A F-for-C substitution (F_C) in 4H-silicon carbide (on the 2b site with 4 Si neighbours at a mean 1.88 Å) was studied in r²SCAN, where its F local moment for q = 0 (PAW sphere) equals 0.01 μB.